Simulation summary

At the HSE06@PBE level, orthorhombic SnSiS2F2 (Pmn21, no. 31) shows a calculated band gap of 1.93 eV.
According to r²SCAN, epsilon-ZrH2 (I4/mmm) has a lowest optical-branch frequency at the BZ center (negative for an imaginary mode) of 1005 cm^-1.
According to LDA, a nanosheet of GeSb2Se4 (remark: doubtful) has a vacuum work function of 5.87 eV.
At the SevenNet-0 (machine-learned potential) level, hexagonal AuNiIn (P63/mmc, no. 194) shows a lowest optical-branch frequency at the BZ center (negative for an imaginary mode) of -35.67 cm^-1.